Formula & Symmetry & Theory & Result \\
\hline
Ba$_{2}$Sc$_{2}$O$_{5}$ & Ima2 & DFT (r2SCAN) & crystallographic density D$_{x}$ 5.03 g/cm^3; signed distance to the hull of all other phases (positive above) 33 meV atom⁻¹; E$_{coh}$ 6.33 eV atom⁻¹ \\
NaInS$_{2}$ & R-3m & an optimally tuned hybrid (PBE-based, with a spin-orbit correction) & calculated difference between the minimum direct gap and the fundamental gap with the optimally tuned hybrid functional 0.24 eV \\
CaNbO3 & Pnma & DFT (r2SCAN) & crystallographic density D$_{x}$ 4.92 g/cm^3; signed distance to the hull of all other phases (positive above) 61 meV atom⁻¹; E$_{coh}$ 6.45 eV atom⁻¹; total DOS at the Fermi energy 0.33 per eV per atom \\
CuIn$_{2}$PS$_{2}$ & I-4m2 & DFT (r2SCAN) & crystallographic density D$_{x}$ 4.74 g/cm^3; signed distance to the hull of all other phases (positive above) 16 meV atom⁻¹; E$_{coh}$ 3.53 eV atom⁻¹ \\
Bi4TeS5 & P21/m & r²SCAN+rVV10 & formation energy from the elements -0.40 eV atom⁻¹ \\
Ca$_{2}$HgZnS$_{4}$ & I-42m & DFT (r2SCAN) & volume 26.5 Å³/atom \\
LaIrIn$_{2}$ & Cmcm & DFT (r2SCAN) & K$_{0}$ 90 GPa \\
Ag$_{4}$TeSe$_{5}$ & P-1 & hybrid DFT (HSE06) & calculated band-gap energy 0.84 eV \\
BaAg2GeS4 & I-42m & r²SCAN+rVV10 & formation energy from the elements -0.94 eV atom⁻¹ \\
Ca2Ga3 & Fdd2 & DFT (r2SCAN) & shear modulus of elasticity 34 GPa; Young modulus 83 GPa \\
K$_{2}$TiTeO$_{6}$ & R3 & hybrid DFT (HSE06) & calculated band-gap energy 4.19 eV \\
Ho$_{3}$PdGe$_{3}$ & C2/m & DFT (r2SCAN) & crystallographic density D$_{x}$ 9.28 g/cm^3; signed distance to the hull of all other phases (positive above) 3 meV atom⁻¹; total DOS at the Fermi energy 0.40 per eV per atom \\